Calculated properties

1. WTeSe (P6₃mc): HSE06 calculated Eg (direct) 1.71 eV
2. RaCsF₃ (R3c): HSE06 calculated Eg (direct) 7.08 eV
3. CuMnSI (Cc): HSE06 calculated Eg (direct) 2.97 eV, ρ_calc 4.49 g cm⁻³
4. KOH·2H2O (P4mm): PBEsol calculated Eg (direct) 4.80 eV
5. NbLi₄Se₂Cl₃ (P-6m2): HSE06+D3 calculated Eg (direct) 1.82 eV, ρ_calc 4.02 g cm⁻³, energy above the convex hull of competing phases 13 meV/atom
6. PdIF (I4mm): HSE06 calculated Eg (direct) 1.33 eV
7. Na₅P₃S₁₀ (C2): HSE06 calculated Eg (direct) 3.28 eV
8. K3SbS2F4 (C2): r2SCAN calculated Eg (direct) 2.49 eV
9. NaIn4Br5 (Immm): HSE06 calculated Eg (direct) 1.77 eV
10. Zn(OH)2·3H2O (Cc): r2SCAN+rVV10 calculated Eg (direct) 3.67 eV
11. CrMoP₂O₈ (C2/m): r2SCAN calculated Eg (direct) 1.55 eV
12. CrMgRb₂F₆ (I4/mmm): r2SCAN+U calculated Eg (direct) 2.44 eV
13. SnCa₃Te₄ (R-3m): HSE06 calculated Eg (direct) 1.92 eV
14. MgRb₂SiS₄ (I-42m): HSE06 calculated Eg (direct) 4.88 eV
15. Cr₃K₂F₉ (Cm): r2SCAN+U calculated Eg (direct) 0.26 eV
16. Sr₂NH (R-3m): PBE calculated Eg (direct) 1.82 eV